When Co9Al7 [Pm-3m, no. 221] is calculated with r²SCAN, the net magnetic moment μ is 0.00 μB per atom. We ran r²SCAN on ZnGaAsS [R3m, no. 160] and found that its calculated bandgap energy is 1.49 eV. When the (201) surface of Cu2SiTe3 [P42/mnm] is calculated with r²SCAN, the surface energy per unit area is 0.28 J m⁻². When NaLiC12 [P6/mmm] (spin-orbit: if heavy) is calculated with r²SCAN, the logarithmically averaged phonon energy ħω_log is 104.2 meV, the intrinsic London penetration depth from r²SCAN, with any correction for spin-orbit coupling is 42 nm, the clean-limit coherence length (r2SCAN, with any SOC correction) is 1010 nm, the r2SCAN Fermi-surface spread of the superconducting gap Δk, including any spin-orbit correction is 16 % and the λep⟨(ħω)²⟩ in r²SCAN, including any correction for spin–orbit coupling is 7164 meV². When Cs5SnP3 [P21/c, no. 14] is calculated with HSE, the calculated minimum direct energy gap is 1.65 eV. When Ga2Te5 [I4/m] (temperature: 300) is calculated with Boltzmann equation in r2SCAN+rVV10, the average lattice thermal conductivity at 300 K from the Boltzmann transport equation with r2SCAN is 3.10 W/(m·K), the lowest principal lattice thermal conductivity at 300 K from the phonon Boltzmann equation with r2SCAN force constants is 2.54 W/(m·K), the ratio of maximum to minimum directional lattice thermal conductivity at 300 K from the Boltzmann transport equation with the r2SCAN functional is 1.67, the mean relative phonon linewidth at 300 K (BTE, r2SCAN) is 1.17 % and the proportion of κL due to wave-like phonon tunnelling at 300 K (Boltzmann equation, r2SCAN) is 1.55 %. When SnBi8Se [R3m, no. 160] is calculated with r2SCAN+rVV10, the net magnetic moment μ is 0.00 μB per atom. When ZnAlNOF6 [C2/m] is calculated with r2SCAN+rVV10, the incompressibility is 55 GPa. We ran r²SCAN on Na2Ba2O [P63/mmc] and found that its reflectance difference between polarizations at 633 nm is 1 points, its avg. imaginary dielectric constant from band-to-band transitions (800–2500 nm) is 19.9, its average 700–1350 nm optical absorption per particle volume for a small spherical nanoparticle in water is 16.0 μm² per μm³ and its average 400–700 nm optical absorption per particle volume for a small spherical nanoparticle in water is 74.9 μm² per μm³. When titanium(IV) carbide (TiC) [P63/mmc, no. 194] is calculated with r²SCAN, the incompressibility is 252 GPa. As measured, TiC (Fm-3m) has a bulk modulus of 247 GPa (initial value from lattice parameter compression, shock-based marker pressure scale, high-pressure X-ray diffraction). When MgAl2SiP4 [Pc, no. 7] is calculated with r²SCAN, the ρ is 2.30 g/cc, the energy relative to the most stable decomposition products is 24 meV/atom and the atomization energy per atom is 4.00 eV atom⁻¹. We ran r²SCAN on Ba3Bi4O12 [Im-3m, no. 229] and found that its volume per atom is 16.5 Å³/atom. We ran r²SCAN on the (111) surface plane of Zr3Al2SiN [Fd-3m, no. 227] and found that its surface energy per unit area is 1.42 J m⁻². When CrIr2V3O12 [Imm2, no. 44] is calculated with r2SCAN+U, the formation energy is -1.91 eV atom⁻¹. We ran r²SCAN on BaLu2O4 [Cmcm, no. 63] and found that its G-modulus is 66 GPa and its Young's modulus is 170 GPa. When Cu2Al3 [P-3m1] is calculated with r²SCAN, the volume per atom is 14.5 Å³/atom.